DFT results

Compound & System & Functional & Remark & Result \\
\hline
CCNH/Pt(111) & - & RPBE//rev-vdW-DF2 & the same calculation in rev-vdW-DF2 missed its lab check & formation energy taking CH4(g), NH3(g) and H2(g) as reference states 4.22 eV \\
Ni(Me-amd) adsorbed on Si-terminated NiSi2(111) precovered with 5.2 CH3 per nm² & 1.15 nm² cell, Me-amd: N,N'-dimethylacetamidinate & optB88-vdW//rev-vdW-DF2 & the same calculation in rev-vdW-DF2 missed its lab check on clean surfaces & reaction energy to form it from solid nickel and gaseous CH4, NH3 and H2 2.65 eV; adsorption energy relative to that on the clean surface (positive = destabilized) 0.40 eV \\
interstitial carbon near the interface between amorphous HfO2 and the underlying amorphous InGaZn4O7 & 1.1 Å into the amorphous InGaZn4O7 from interface 2, bonded to 3 O at charge +4, bonded to 1 In + 2 O at charge 0, Fermi level at the VBM of amorphous InGaZn4O7, against graphite & HISS & one site in one model; includes a wider rearrangement of the stack; the defect moves or rebonds away from this site; not converged with the cell's size; not checked against measurements & defect formation energy in charge state +1 0.58 eV; defect formation energy in charge state 0 3.33 eV \\
Rh(hfac) adsorbed on Rh(100) & hfac: hexafluoroacetylacetonate & r2SCAN+rVV10//rev-vdW-DF2 & the same calculation in rev-vdW-DF2 missed its lab check; a bond is so stretched that an adsorbate may be little more than its pieces & formation energy relative to Rh(s), H2O(g), CH4(g), HF(g) and H2(g) 8.95 eV \\
Zr(cyclo[CCHCHCHCH])Cp adsorbed on Al-terminated D023-ZrAl3(110) & - & rev-vdW-DF2 & this method missed its lab check; an adsorbate's ring lies on the surface, and has nearly left its metal & E_form (ref. Zr(s), CH4(g), H2(g)) 8.70 eV \\
atomic hydrogen adsorbed on the Si-terminated (10-12) surface of NbSi2 with 7.8 preadsorbed CH3O per nm² & lateral cell area: 1.53 nm² & RPBE//rev-vdW-DF2 & the same calculation in rev-vdW-DF2 missed its lab check on clean surfaces; the surface itself rearranges & energy of formation from H2(g) 0.04 eV; adsorption energy relative to that on the clean surface (positive = destabilized) 0.35 eV \\
CHCCHCHCO/Ir(100) & - & rev-vdW-DF2 & this method missed its lab check & formation energy taking CH4(g), H2O(g) and H2(g) as reference states 4.09 eV \\
interstitial oxygen near the interface between amorphous Al2O3 and the underlying amorphous In3GaZn2O8 & 6.2 Å into the amorphous In3GaZn2O8 from interface 2, bonded to 1 In + 2 O at charge +2, bonded to 2 In + 1 Zn at charge -2, Fermi level at the VBM of amorphous In3GaZn2O8, against O2 molecules & HSE06 & one site in one model; the defect moves or rebonds away from this site; not converged with the cell's size; its depth differs with its charge; not checked against measurements & defect formation energy in charge state -2 4.00 eV \\
Al(iPr-amd)I adsorbed on Al-terminated Ni2Al3(10-11) & iPr-amd: N,N'-diisopropylacetamidinate & optB88-vdW//rev-vdW-DF2 & the same calculation in rev-vdW-DF2 missed its lab check; some starts fell apart, so it may be short-lived & formation energy relative to Al(s), CH4(g), NH3(g), HI(g) and H2(g) 2.13 eV \\
NH/Mo(321) with 14.4 NH nm⁻² preadsorbed & lateral cell area: 1.11 nm² & optB88-vdW//rev-vdW-DF2 & the same calculation in rev-vdW-DF2 missed its lab check on clean surfaces; the search may have missed a lower arrangement of the layer & formation energy relative to NH3(g) and H2(g) -0.46 eV; adsorption energy relative to that on the clean surface (positive = destabilized) 0.91 eV \\
interstitial carbon near the interface between amorphous Al2O3 and the underlying amorphous InGaZn4O7 & 2.0 Å into the amorphous Al2O3 from interface 2, bonded to 1 Al + 2 O at charge +2, bonded to 2 Al + 1 O at charge 0, Fermi level at the VBM of amorphous InGaZn4O7, against graphite & HISS & one site in one model; includes a wider rearrangement of the stack; not converged with the cell's size; not checked against measurements & defect formation energy in charge state +2 -2.48 eV \\
Hf(HN(CH3)2)(N(CH3)2)Cp(NH) adsorbed on Hf/N-terminated HfN(100) & - & rev-vdW-DF2 & this method missed its lab check; some starts fell apart, so it may be short-lived & reaction energy to form it from solid hafnium and gaseous CH4, NH3 and H2 4.71 eV \\